IrRu7O16 (space group Immm) / r²SCAN / energy of formation: -1.17 eV/atom